1. bare Co(0001), surface Co atom (bonded to 9 Co, and to W of the adsorbate; 0.1 Å below the adsorbate-free surface's top heavy atom) beside the adsorbed product of the step WCl5 → WCl4* + Cl*, coverage 1.19 per nm²: r2SCAN on r2SCAN+rVV10 geometries (remark: the program warned about the relaxation's electronic state; the product may have lower forms) Co Bader charge (ground state) -0.27 e, q_Bader(Co) with the core hole (hole charge included) -0.31 e, local spin magnetic moment on Co in the ground state 1.29 μB, m_spin at the Co site (core hole present) 0.18 μB